Computed values

At the r2SCAN+rVV10 level, Ni2Te4I in R-3m shows an interlayer sliding barrier of 6.94 meV Å⁻².

At the r2SCAN+rVV10 level, HfSi6Te8 in R-3 shows an interlayer sliding barrier of 7.73 meV Å⁻² and an interlayer slip barrier (harder-to-shear interface if there are two) of 7.73 meV Å⁻².

At the r2SCAN+D4 level, ordered GaSe0.5S0.5 in Pnma shows an interlayer sliding barrier of 1.29 meV Å⁻².

At the r2SCAN+rVV10 level, VFeTe2 in P3m1 shows an interlayer sliding barrier of 2.27 meV Å⁻² and an interlayer slip barrier (harder-to-shear interface if there are two) of 2.27 meV Å⁻².

According to r2SCAN+rVV10, WTaS4 in Pmmn has an interlayer sliding barrier of 1.65 meV Å⁻² and an interlayer slip barrier (harder-to-shear interface if there are two) of 1.65 meV Å⁻².

At the r2SCAN+rVV10 level, TaMn2Se6 in C2/m shows an interlayer sliding barrier of 2.69 meV Å⁻².

At the r2SCAN+rVV10 level, BiGd2I2 in P-3m1 shows an interlayer sliding barrier of 1.37 meV Å⁻² and an interlayer slip barrier (harder-to-shear interface if there are two) of 1.37 meV Å⁻².

At the r2SCAN+D4 level, TaS3 in C2/m shows an interlayer sliding barrier of 2.19 meV Å⁻² and an interlayer slip barrier (harder-to-shear interface if there are two) of 2.19 meV Å⁻².

At the r2SCAN+rVV10 level, VRh2Te2 in Pbam shows an interlayer sliding barrier of 0.89 meV Å⁻² and an interlayer slip barrier (harder-to-shear interface if there are two) of 0.89 meV Å⁻².

At the r2SCAN+rVV10 level, La2OBr2 in P-3m1 shows an interlayer sliding barrier of 1.23 meV Å⁻² and an interlayer slip barrier (harder-to-shear interface if there are two) of 1.23 meV Å⁻².

At the optB86b-vdW level, Zr3Te2 in I4/mmm shows an interlayer sliding barrier of 9.16 meV Å⁻² and an interlayer slip barrier (harder-to-shear interface if there are two) of 9.16 meV Å⁻².

According to r2SCAN+rVV10, GdI2 in P6_3/mmc has an interlayer sliding barrier of 1.18 meV Å⁻².